Calculated properties

rVV10 gives monoclinic VF2Cl2 [P2/c, no. 13] (external pressure of 6 GPa) a V/N of 15.6 Å³/atom.